| compound | system | functional | remark | E_init relative to the isolated neutral site and a free H atom [eV] |
|---|---|---|---|---|
| regular Si-O bond near the interface of HfO2/nitrided SiO2 on Si(001) | 1.4 Å into the amorphous SiO2 from interface 2, the first interface of SiO2 with HfO2, total charge 0, reaction: among the atoms of Si-O + a free H atom, a step that breaks Hf-O and Hf-O and forms Hf-O, Hf-O, Hf-O and O-H | RPBE | one path at one site in one model; may include a change elsewhere in the stack; not checked against measurements | 0.17 |